r2SCAN meta-GGA gives the (010) surface of InAlSe2 in P-1 (20.2 Å film) a surface energy of 0.14 J/m².
PET-OMat-S (machine-learned potential) gives the (001) surface of Pt4In in Imma, no. 74 (13.9 Å film) a surface energy of 1.42 J/m².
N12 gives the (110) surface of ordered Mg0.5Hg0.5Te in I-42d, no. 122 (13.7 Å film) a surface energy of 0.17 J/m².
r2SCAN+D3(BJ)-ATM gives the (001) surface of LaVO4 in I41/a, no. 88 (14.8 Å film) a surface energy of 0.86 J/m².
DFT (PBEsol) gives the (001) surface of Sc3SeS2 in Immm, no. 71 (5.6 Å film) a surface energy of 1.29 J/m².
PET-OMat-S (machine-learned potential) gives the (001) surface of Sr5Sn2 in C2/c, no. 15 (8.4 Å film) a surface energy of 0.48 J/m².
HSE06 hybrid DFT predicts that the (010) surface of TiPdSi in Pnma, no. 62 (5.6 Å film) (remark: doubtful: it includes the strain energy of another functional's geometry) has a surface energy of 2.39 J/m².
r2SCAN meta-GGA gives the (010) surface of CaAg2ZnF8 in C2/m, no. 12 (10.3 Å film) a surface energy of 0.37 J/m².
DFT (PBEsol) predicts that the (001) surface of RuRhTe4 in P21/c (12.8 Å film) has a surface energy of 0.77 J/m².
PET-MAD-S 1.6+D3(BJ) (machine-learned potential) gives the (101) surface of Rb2TeAt6 in I4/m, no. 87 (6.7 Å film) (remark: doubtful) a surface energy of 0.13 J/m².
DFT-LDA gives the (001) surface of TaPt2 in I4/mmm (8.4 Å film) a surface energy of 2.76 J/m².
r2SCAN meta-GGA predicts that the (100) surface of CaPtCuGa2 in P4/nmm, no. 129 (4.3 Å film) has a surface energy of 1.10 J/m².